{"compound": "trigonal ordered Ga0.5In0.5N", "space_group": "P3m1", "method": "r2SCAN", "lowest zone-center optical phonon frequency (negative if imaginary) [cm⁻¹]": 107.8}
{"compound": "CdBr2", "system": "sheet", "method": "PBE", "lowest zone-center optical phonon frequency (negative if imaginary) [cm⁻¹]": 67.91}